DFT results

* atomic Cl on the Ni-terminated δ-Ni2Si(100) surface, axes b < a < c, 1.9 Cl atoms/nm², most stable site: rev-vdW-DF2 Cl local vibrational mode (LVM) frequency, lowest of three, host frozen 91 cm^-1, Cl vib. freq. (fixed host, 2nd highest of 3 modes) 160 cm^-1, ν$_{max}$(Cl) (highest of 3 modes, fixed host) 221 cm^-1
* single Cl atom inserted into amorphous W$_{64}$B$_{20}$N$_{16}$, in one cell, at the most stable site, with nearby atoms W 2.40, W 2.47, W 2.48, N 2.72, W 2.77 Å away: r2SCAN (remark: a most stable site has a host atom moved to another place, and a lower one may have been missed; a learned potential made the glass) ν$_{min}$ of the three Cl modes (host fixed) 205 cm^-1, intermediate of the three vibrational eigenfrequencies of the Cl atom in a static host 298 cm^-1, chlorine vibrational wavenumber in the fixed host (highest of three modes) 374 cm^-1
* single Cl atom inserted into amorphous W$_{2}$N, in one cell, at the most stable site, with nearby atoms W 2.33, W 2.43, W 2.54, W 2.54, W 2.55 Å away: r2SCAN (remark: a most stable site has a host atom moved to another place, and a lower one may have been missed; a learned potential made the glass) ν$_{min}$ of the three Cl modes (host fixed) 256 cm^-1, intermediate of the three vibrational eigenfrequencies of the Cl atom in a static host 340 cm^-1, chlorine vibrational wavenumber in the fixed host (highest of three modes) 402 cm^-1